ordered CdS0.25Se0.25Te0.5 (P4/mmm) / r²SCAN+rVV10 (remark: doubtful: it includes the strain energy of another functional's geometry) / formation energy per atom: -0.47 eV per atom
ordered Ta0.5Nb0.5C (P-6m2) / DFT (r2SCAN) / formation energy per atom: -0.58 eV per atom
ScCo3C (Pm-3m) / DFT (PBE) / formation energy per atom: -0.32 eV per atom
MgZn2Te3 (P3m1) / DFT (PBEsol) (remark: doubtful: it includes the strain energy of another functional's geometry) / formation energy per atom: -0.51 eV per atom
Co4B3 (C2/c) / PET-OMat-S (machine-learned potential) / formation energy per atom: -0.27 eV per atom
BaCo4InO7 (Cmc21) / PBE+U / formation energy per atom: -1.72 eV per atom
InGa2Al3P6 (P31m) / PET-MAD-S 1.6 (machine-learned potential) / formation energy per atom: -0.59 eV per atom
ordered Rb0.5K0.5MnF5 (Pmc21) / PBE+U / formation energy per atom: -2.77 eV per atom